{"compound": "(100) face of Si0.5Ge0.5, 2×1 reconstructed and covered with one hydrogen per dimer atom, after gaining 3.3 HF units per square nanometer", "system": "recoil ejection of F from the surface, 1.22 nm² slab at 0 K, outermost F launched along the outward normal, 1 bond to substrate Si", "method": "DFT-r2SCAN", "interatomic distance in the F–Si bond to the surface before momentum transfer [Å]": 1.59, "QTAIM charge of the kicked F atom prior to the kick [e]": -0.84}